DFT results

formula	symmetry	system	functional	result
HfRh2AsP	P3m1	1/1 SL	PET-OMat-S (machine-learned potential)	shear modulus (Hill average) 51.90 GPa; Young's modulus (Hill average) 140.4 GPa; highest zone-centre vibration of the computed cell 337.0 cm⁻¹; Poisson's ratio (Hill average) 0.353; longitudinal speed of sound in a polycrystal 4.828 km/s; transverse speed of sound in a polycrystal 2.304 km/s
ordered Ta$_{2.5}$Nb$_{2.5}$Ru	P2/m	1/1 superlattice	PET-OMAD-S (machine-learned potential)	volume 16.8 Å³ per atom
MgZrCo4	F-43m	-	PET-OMat-S (machine-learned potential)	longitudinal speed of sound in a polycrystal 5.293 km/s; transverse speed of sound in a polycrystal 2.668 km/s; elastic Debye temperature 375.0 K
Al$_{2}$Co$_{2}$Ti	R3m	-	optPBE-vdW	net magnetic moment 0.22 μB per atom